{"compound": "ScMo2B6", "space_group": "R-3m", "method": "DFT-r2SCAN", "magnetic moment [μB per atom]": 0.00}
{"compound": "CsBiHgS3", "space_group": "Cmcm, no. 63", "method": "HSEsol", "magnetic moment [μB per atom]": 0.00}
{"compound": "Zr4Zn3", "space_group": "P6/mmm, no. 191", "method": "DFT-r2SCAN", "remark": "the magnetic order is undecided", "magnetic moment [μB per atom]": 0.00}
{"compound": "Rb2Mo2O7", "space_group": "P-3m1", "method": "DFT-r2SCAN", "magnetic moment [μB per atom]": 0.00}
{"compound": "InSn", "space_group": "I41md", "method": "DFT-PBEsol", "magnetic moment [μB per atom]": 0.00}
{"compound": "NaTiOF3", "space_group": "Cmc2_1, no. 36", "method": "r2SCANh", "magnetic moment [μB per atom]": 0.00}
{"compound": "Zr5Al2SiN", "space_group": "I4/mcm", "method": "DFT-r2SCAN", "remark": "the magnetic order is undecided", "magnetic moment [μB per atom]": 0.09}
{"compound": "K3Cu5Se5", "space_group": "Cmcm, no. 63", "method": "r2SCAN+rVV10", "magnetic moment [μB per atom]": 0.00}
{"compound": "Ba4Bi3CdO12", "space_group": "R-3c", "method": "DFT-r2SCAN", "magnetic moment [μB per atom]": 0.00}
{"compound": "LaSbTe", "space_group": "P2_1/m, no. 11", "method": "optB86b-vdW", "magnetic moment [μB per atom]": 0.00}
{"compound": "MgCd", "space_group": "P4/mmm", "method": "DFT-PBEsol", "magnetic moment [μB per atom]": 0.00}
{"compound": "CoPd2Be15", "space_group": "P3m1, no. 156", "method": "DFT-r2SCAN", "magnetic moment [μB per atom]": 0.00}
{"compound": "Mg3Ti4N7", "space_group": "R3", "method": "DFT-r2SCAN", "magnetic moment [μB per atom]": 0.00}
{"compound": "Zr6NbN8", "space_group": "P63/mmc", "method": "DFT-r2SCAN", "remark": "the magnetic order is undecided", "magnetic moment [μB per atom]": 0.06}
{"compound": "HfSn2S4", "space_group": "Pnma, no. 62", "method": "r2SCANh", "magnetic moment [μB per atom]": 0.00}
{"compound": "Cu2MnF6", "space_group": "C2/m, no. 12", "method": "r2SCANh", "magnetic moment [μB per atom]": 0.00}